Simulation summary

[PBEsol] monoclinic NbReSi4(100) surface in C2/m, 4.0 Å film: electron work function = 4.5 eV